| Crystal | Symmetry | System | Theory | Remark | Result |
|---|---|---|---|---|---|
| ZnRh4Zr2Sc | R-3m, no. 166 | - | PET-MAD-S 1.6 (machine-learned potential) | - | formation energy from the elements -0.91 eV per atom |
| YSi2 | P6/mmm | Sc substituting for Y, 1 in 8 | SCAN | doubtful: it includes the strain energy of another functional's geometry | ΔE_sub 0.66 eV |
| Sn2Ge2S3Se5 | P3m1, no. 156 | neutral Sn antisite on the Ge site (next to 6 Se), 36-atom cell, from the pure elements | SevenNet-l3i5+D3(BJ) (machine-learned potential) | - | defect formation energy -0.46 eV |
| Co2Fe3MnSi2 | P-4m2, no. 115 | - | GGA-PBEsol | - | ΔH_mix relative to Mn2CoSi (F-43m) and Fe2CoSi (F-43m) -6.731 meV atom⁻¹ |
| MnFe3Co4Ni8 | Pmm2 | - | TASK | - | electronic density of states near the Fermi level (within about 0.4 eV) 0.633 states/eV per atom; spin polarization ratio near the Fermi energy -58.39 %; largest local spin magnetic moment μ_spin 3.715 Bohr magnetons |
| WPd3Cu2 | P4/mmm | Cr substituting for W, 1 in 4 | LDA | doubtful: it includes the strain energy of another functional's geometry | ΔE_sub 0.56 eV |
| BaSbAs2 | C2/m, no. 12 | neutral C interstitial defect, 32-atom cell | r²SCAN | - | electronic density of states near the Fermi level (within about 0.4 eV) 0.134 states/eV per atom |
| ZnAgMn(110) surface | P4/nmm, no. 129 | 7.9 Å film | GGA-PBEsol | - | electronic density of states near the Fermi level (within about 0.2 eV) 0.777 states/eV per atom |
| AuPtTi | I4mm, no. 107 | neutral Ti antisite on the Au site, 27-atom cell, from the pure elements | HSE | doubtful: it includes the strain energy of another functional's geometry | defect formation energy 1.32 eV |
| Pd2BaSb2 | P4/nmm, no. 129 | Sb-site Pb (4-fold site), 1 in 12 | r²SCAN | - | electronic density of states near the Fermi level (within about 0.4 eV) 0.501 states/eV per atom |
| CoPtO2 delafossite | - | Co-site Ni, 1 in 7 | r²SCAN | - | electronic density of states near the Fermi level (within about 0.4 eV) 0.244 states/eV per atom; spin polarization ratio near the Fermi energy 32.76 %; total spin magnetic moment of the cell 1.795 Bohr magnetons; largest local spin magnetic moment μ_spin 1.465 Bohr magnetons |
| CuAuSn | F-43m | (110) surface, 6.4 Å film | HSE | doubtful | vacuum work function 4.42 eV |
| CuPS3 | P42/mnm, no. 136 | Cu-site Pt, 12.5% Pt | GGA-PBEsol | doubtful | total spin magnetic moment of the cell 0.333 Bohr magnetons; largest local spin magnetic moment μ_spin 0.086 Bohr magnetons |
| Ir3V(0001) surface | P63/mmc, no. 194 | 4.3 Å film | BLYP | - | electronic density of states near the Fermi level (within about 0.2 eV) 1.292 states/eV per atom |
| SnZrHf2S8 | Pm, no. 6 | ultrathin sheet, 1 layer | vdW-DF-C09 | - | E_vac − E_VBM 6.57 eV |
| HfRb2Cl6 | - | thin film exposing the (10-11) face, about 12 Å thick ({111} on the underlying cubic axes), with K for the outermost Rb | HSE12 | doubtful: the cells may differ in a second way, such as a distortion that only some of them made, so their differences needn't come from the stated change | E_vac − E_VBM 8.49 eV |
| BiNi2LaAs | P4/nmm, no. 129 | - | PBEsol+DMFT | - | maximum long-time d-shell magnetic moment in the paramagnetic phase 0.063 Bohr magnetons; largest instantaneous d-electron local moment 0.988 Bohr magnetons; QP mass enhancement 1.246 |
| Bi2S3O12 | C2/c, no. 15 | Bi-site Ti, 1 in 4 | DD-r2SCANH | doubtful | theoretical max. energy gap near E_F 5.363 eV |
| Ca4Co3NiO4 | Fmmm | - | MACE-MPA-0 (machine-learned potential) | - | K_0 80 GPa |
| ZnPS3 | P-1, no. 2 | - | r2SCAN+D3(BJ) | - | CBM effective mass 0.73 m_0 |
| SnBa2Te3 | C2/c, no. 15 | - | r2SCAN+SOC | doubtful | CBM effective mass 0.31 m_0 |
| SnHgCu2SeTe3 | Cm, no. 8 | - | HSE | - | electronic density of states near the Fermi level (within about 0.4 eV) 0.037 states/eV per atom |
| PdIr2Zr | P4/mmm, no. 123 | neutral Pd antisite on the Zr site, 32-atom cell | r²SCAN | - | electronic density of states near the Fermi level (within about 0.4 eV) 0.818 states/eV per atom |
| Zr3TaN2 | Cmcm | neutral O interstitial, 24-atom cell, from the pure elements | r2SCAN+D3(BJ) | - | defect formation energy -4.65 eV |
| NiSn2F6 | P-3, no. 147 | - | rVV10 | - | harmonic average of the effective mass of holes over crystal directions 3.110 m_0; largest local spin magnetic moment μ_spin 1.675 Bohr magnetons |
| CaSr8(001) surface | I4/mmm, no. 139 | 8.8 Å film | GGA-PBEsol | - | electronic density of states near the Fermi level (within about 0.2 eV) 1.185 states/eV per atom |
| BaSrY2F10 | C2/m | - | PET-MAD-S 1.6 (machine-learned potential) | - | V/N 20.5 A^3/atom |
| BaN3Cl | P21/m | neutral Ar interstitial, 30-atom cell, from the pure elements | SevenNet-0 (machine-learned potential) | - | defect formation energy 0.74 eV |
| Al2Ag2La | P4/nmm, no. 129 | - | GAM | doubtful: it includes the strain energy of another functional's geometry | formation energy from the elements 0.07 eV per atom |
| Cs2KI3 | - | (11-20) film, about 10 Å thick ({110} on the underlying cubic axes), with Tl for the outermost Cs | HSE | - | theoretical E_gap 3.94 eV |
| Fe2YGeP | I4mm, no. 107 | - | LDA | - | formation energy from the elements -0.95 eV per atom |
| CoIrSrO6 | P312, no. 149 | neutral O self-interstitial, 27-atom cell | optPBE-vdW | - | electronic density of states near the Fermi level (within about 0.4 eV) 0.671 states/eV per atom; spin polarization ratio near the Fermi energy 5.40 %; total spin magnetic moment of the cell 3.154 Bohr magnetons; largest local spin magnetic moment μ_spin 0.783 Bohr magnetons |